Computed values

Q: What does rVV10 give for 1T-manganese diselenide?
A: The magnetic moment per atom is 1.0 μB per atom.
As measured, MnSe2 (P-3m1) has a saturation moment per atom of 1.3 μB (monolayer, film, approximate, MBE-grown on GaSe-seeded GaAs).

Q: What does PBEsol+SOC give for Cs2KMoI6 (Fm-3m)?
A: The magnetic moment per atom is 0.3 μB per atom.

Task: estimate the PBEsol+SOC result for Pt2NiGa (P4/mmm).
Answer: magnetic moment per atom 0.0 μB per atom

Q: What does LDA+SOC give for Ni₂AuCu intermetallic (Cmmm)?
A: The magnetic moment per atom is 0.1 μB per atom.

Q: What does AM05 give for L12 trinickel aluminide?
A: The magnetic moment per atom is 0.2 μB per atom.
Measurements on it find a saturation moment per atom of 0.0563 μB (magnetization measurement).

Q: What does mTASK give for B2 FeCo (-2% biaxial strain in the (111) plane)?
A: The magnetic moment per atom is 2.5 μB per atom.
In the lab, unstrained FeCo (CsCl type (B2), Pm-3m) shows a saturation moment per atom of 2.35 μB (atomically ordered).

Task: estimate the PBEsol result for Co₄CuAgAl₂ intermetallic (Cmmm) (+4.5% biaxial strain in the (001) plane).
Answer: magnetic moment per atom 0.6 μB per atom

Q: What does PBEsol give for Y3LuCo4C4 (I-42m)?
A: The magnetic moment per atom is 0.1 μB per atom.

Task: estimate the AM05+SOC result for CmNi₂ (Fd3̄m).
Answer: magnetic moment per atom 0.0 μB per atom

Task: estimate the PBEsol result for Co₃Cd₂B₂ (cobalt cadmium boride) (Cmmm).
Answer: magnetic moment per atom 0.2 μB per atom

Q: What does HSE06 give for Eu₄Sb₂O (I4/mmm)?
A: The magnetic moment per atom is 4.0 μB per atom.

Q: What does r2SCAN give for Co₄Ni₂Pt₃ intermetallic (C2/m)?
A: The magnetic moment per atom is 1.1 μB per atom.

Task: estimate the HSE12 result for MgV₂Te₄ (magnesium vanadium telluride) (C2/m).
Answer: magnetic moment per atom 0.6 μB per atom

Task: estimate the LDA result for Ba₂RuSnO₆ (barium ruthenium tin oxide) (P4/mmm) (remark: doubtful).
Answer: magnetic moment per atom 0.0 μB per atom

Task: estimate the r2SCAN result for Fe₅Co intermetallic (Cmmm) (on the lattice of Fe5Ir).
Answer: magnetic moment per atom 2.6 μB per atom

Q: What does TPSS give for Sc₄HfTiIn₆ intermetallic (I4/mmm)?
A: The magnetic moment per atom is 0.1 μB per atom.